Computed values

compound  symmetry  method  result
F4 Na1 Ti1  Pbcn, orthorhombic  r2SCAN+U  rms displacement along one axis at 0 K (Na) 0.069 Å; rms displacement along one axis at 0 K (Ti) 0.042 Å; rms displacement along one axis at 0 K (F) 0.067 Å
Ca2Al2O5  Ima2  r²SCAN  rms displacement along one axis at 0 K (Ca) 0.046 Å; rms displacement along one axis at 0 K (Al) 0.044 Å; rms displacement along one axis at 0 K (O) 0.054 Å
BaPt(AsO4)2  P-3  r²SCAN  rms displacement along one axis at 0 K (Ba) 0.041 Å; rms displacement along one axis at 0 K (Pt) 0.027 Å; rms displacement along one axis at 0 K (As) 0.035 Å; rms displacement along one axis at 0 K (O) 0.060 Å
Ga2 H3 O9 P3  P6<sub>3</sub>/m, hexagonal  r²SCAN  rms displacement along one axis at 0 K (Ga) 0.041 Å; rms displacement along one axis at 0 K (H) 0.129 Å; rms displacement along one axis at 0 K (P) 0.043 Å; rms displacement along one axis at 0 K (O) 0.061 Å
Mn2 S4 Sn1  Cmmm, orthorhombic  r²SCAN  rms displacement along one axis at 0 K (Mn) 0.052 Å; rms displacement along one axis at 0 K (Sn) 0.037 Å; rms displacement along one axis at 0 K (S) 0.051 Å
Co2 Fe1 Ge1 O6  R3, rhombohedral  r2SCAN+U  rms displacement along one axis at 0 K (Co) 0.036 Å; rms displacement along one axis at 0 K (Fe) 0.038 Å; rms displacement along one axis at 0 K (Ge) 0.032 Å; rms displacement along one axis at 0 K (O) 0.050 Å
CaCO3-IIIb  P-1  r²SCAN  rms displacement along one axis at 0 K (Ca) 0.049 Å; rms displacement along one axis at 0 K (C) 0.052 Å; rms displacement along one axis at 0 K (O) 0.065 Å
CaNi4O8  R-3m  r2SCAN+U  rms displacement along one axis at 0 K (Ca) 0.050 Å; rms displacement along one axis at 0 K (Ni) 0.035 Å; rms displacement along one axis at 0 K (O) 0.050 Å
anti-PbCl2-type Rb<sub>2</sub>Te  -  r2SCAN+rVV10  rms displacement along one axis at 0 K (Rb) 0.060 Å; rms displacement along one axis at 0 K (Te) 0.051 Å
CdAlAsSe  R3m  r2SCAN+rVV10  rms displacement along one axis at 0 K (Cd) 0.046 Å; rms displacement along one axis at 0 K (Al) 0.053 Å; rms displacement along one axis at 0 K (As) 0.042 Å; rms displacement along one axis at 0 K (Se) 0.044 Å
KCr3(SO4)2(OH)6  R-3m  r2SCAN+U  rms displacement along one axis at 0 K (K) 0.059 Å; rms displacement along one axis at 0 K (Cr) 0.038 Å; rms displacement along one axis at 0 K (H) 0.135 Å; rms displacement along one axis at 0 K (S) 0.041 Å; rms displacement along one axis at 0 K (O) 0.059 Å
CdI2-type GeI2  P-3m1  r2SCAN+rVV10  rms displacement along one axis at 0 K (Ge) 0.057 Å; rms displacement along one axis at 0 K (I) 0.046 Å